Within HSE06 hybrid DFT, Nb on Hf's site next to interstitial F in monoclinic HfO2 (space group P21/c) (charge +1, spin 1/2, about C1 symmetry, nucleus: O with 3 Hf at 2.06 to 2.15 Å and 1 O at 2.23 Å, 2.23 Å from the atom with the most spin) is found to have a ¹⁷O isotropic hyperfine coupling constant of -50.5 MHz, a ¹⁷O anisotropic HFCC A_aniso (A∥ = A_iso + 2A_aniso) of -31.7 MHz, a quadrupolar coupling constant χ of oxygen-17 of -2.55 MHz, a nuclear quadrupole coupling asymmetry η of 0.76, a N↑ − N↓ in the atom's Voronoi cell of 0.186 electrons and a site-projected net spin of s character (PAW sphere) of 0.007 electrons. A hafnium dopant on an aluminum site paired with the oxygen self-interstitial (Hf_Al–O_i) in α-Al2O3 (space group R-3c) (charge +2, spin 1/2, about C1 symmetry, nucleus: O with 3 Al at 1.86 to 2.01 Å and 1 Hf at 1.99 Å, 2.37 Å from the atom with the most spin) was studied in PBEsol on HSE06 geometries, where its ¹⁷O isotropic hyperfine coupling constant equals -1.91 MHz, its ¹⁷O anisotropic HFCC A_aniso (A∥ = A_iso + 2A_aniso) equals -6.01 MHz, its quadrupolar coupling constant χ of oxygen-17 equals 2.29 MHz and its N↑ − N↓ in the atom's Voronoi cell equals 0.034 electrons.